When Sn₂LaKO₆ in I4̄2m is calculated with DFT-PBEsol, the lattice constant a is 5.657 Å, the lattice constant c is 8.274 Å, the density is 6.413 g/cm³, the mean distance to the nearest neighbour is 2.166 Å, the shortest distance from K to its first shell of neighbours is 2.716 Å and the longest distance from K to its first shell of neighbours is 3.504 Å.
We ran DFT-PBE on TiSiC₂ in P6₃mc ((0001) plane strained biaxially by -2%) and found that its lattice constant a is 3.173 Å, its lattice constant c is 10.60 Å, its density is 3.593 g/cm³, its mean distance to the nearest neighbour is 1.917 Å, its shortest distance from C to its first shell of neighbours is 1.890 Å and its longest distance from C to its first shell of neighbours is 2.121 Å.
We ran PBE+D3(BJ) on 1T-TiSe₂ in P3̄m1 ((0001) plane strained biaxially by -3.6%) and found that its lattice constant a is 3.357 Å, its lattice constant c is 5.995 Å, its density is 5.843 g/cm³, its mean distance to the nearest neighbour is 2.519 Å, its shortest distance from Ti to its first shell of neighbours is 2.519 Å and its longest distance from Ti to its first shell of neighbours is 2.519 Å. In experiments on unstrained TiSe2 (hexagonal, P-3m1), the density is 5.26 g/cm³. In experiments on unstrained TiSe2 (octahedral, P-3m1), a = 3.535, c = 6.004 Å.
We ran DFT-PBEsol on TiO₂ in P3₁21 and found that its lattice constant a is 5.712 Å, its lattice constant c is 6.273 Å, its density is 2.244 g/cm³, its mean distance to the nearest neighbour is 1.808 Å, its shortest distance from O to its first shell of neighbours is 1.808 Å and its longest distance from O to its first shell of neighbours is 1.808 Å. Experiment gives TiO2 (phase not stated) a density of 4.23 g/cm³ (fully dense).
We ran DFT-PBE on TaVO4 in Cmmm (-0.8% biaxial strain in the (001) plane) and found that its lattice constant a is 6.564 Å, its lattice constant b is 6.687 Å, its lattice constant c is 3.055 Å, its density is 7.328 g/cm³, its mean distance to the nearest neighbour is 1.997 Å and its shortest distance from Ta to its first shell of neighbours is 1.986 Å.
When Cu₂AgCo₂ in R3̄m ((0001) plane strained biaxially by -1.2%) is calculated with DFT-PBE, the lattice constant a is 2.600 Å, the lattice constant c is 32.34 Å, the density is 9.282 g/cm³, the mean distance to the nearest neighbour is 2.513 Å, the shortest distance from Cu to its first shell of neighbours is 2.565 Å and the longest distance from Cu to its first shell of neighbours is 2.800 Å.
When MoWSe₂Te₂ in P3m1 is calculated with PBE+D3(BJ), the lattice constant a is 3.381 Å, the lattice constant c is 13.22 Å, the density is 8.790 g/cm³ and the mean distance to the nearest neighbour is 2.597 Å.
When ZrGeSi₂O₈ in C2 ((100) plane strained biaxially by -1.5%) is calculated with DFT-PBEsol, the lattice constant a is 7.409 Å, the lattice constant b is 7.285 Å, the lattice constant c is 7.268 Å, the density is 2.947 g/cm³, the mean distance to the nearest neighbour is 1.674 Å and the shortest distance from Zr to its first shell of neighbours is 1.940 Å.
When L12 Cu₃Pt (P = 7.5 GPa) is calculated with DFT-PBE, the lattice constant a is 3.680 Å, the density is 12.86 g/cm³, the mean distance to the nearest neighbour is 2.602 Å, the shortest distance from Pt to its first shell of neighbours is 2.602 Å, the longest distance from Pt to its first shell of neighbours is 2.602 Å and the change in volume is -3.962 %. As measured, Cu3Pt (cubic, Pm-3m) at ambient pressure has a = 3.717 Å.
When C11b MoSi₂ is calculated with DFT-PBE, the lattice constant a is 3.216 Å, the lattice constant c is 7.869 Å, the density is 6.208 g/cm³, the mean distance to the nearest neighbour is 2.603 Å, the shortest distance from Mo to its first shell of neighbours is 2.618 Å and the longest distance from Mo to its first shell of neighbours is 2.637 Å. As measured, it has a = 3.206, c = 7.845 Å (α, tetragonal) and a density of 6.3 g/cm³ (tetragonal C11, directly measured).
When TiLi₈O₆ in R3̄ (P = 9 GPa) is calculated with DFT-PBEsol, the lattice constant a is 5.218 Å, the lattice constant c is 14.55 Å, the density is 2.895 g/cm³, the mean distance to the nearest neighbour is 1.870 Å and the mean distance from the Ti site to its 6 nearest neighbours is 1.972 Å.
When cassiterite (SnO₂) (P = 12 GPa) is calculated with DFT-PBEsol, the lattice constant a is 4.665 Å, the lattice constant c is 3.185 Å, the density is 7.221 g/cm³, the mean distance to the nearest neighbour is 2.016 Å, the shortest distance from Sn to its first shell of neighbours is 2.016 Å and the longest distance from Sn to its first shell of neighbours is 2.045 Å. Experiment gives SnO2 (P42/mnm) at ambient pressure a density of 7 g/cm³ (288 to 298 K). Experiment gives SnO2 (rutile, P42/mnm) at ambient pressure a = 4.737, c = 3.186 Å (low temperature).